formula & space group & theory & computed bandgap [eV] \\
\hline
Ca3Mg2Al7 & C2/m & MS-B86bl & 0.00 \\